Calculated properties

r2SCAN meta-GGA run on InGaZnO4 (amorphous, low density, 5.53 g/cm³), O atom (bonded to 2 In and 1 Ga; 2.95 Å from the defect) at interstitial H (charge +1; as a hydroxyl; nearest metals Zn at 2.3 Å, Ga at 2.5 Å, In at 2.6 Å, Zn at 2.8 Å and In at 2.9 Å) (remark: such values missed their lab check; a learned potential made the glass) finished: quadrupole coupling C_Q of ¹⁷O = 4.66 MHz, field-gradient asymmetry η = 0.38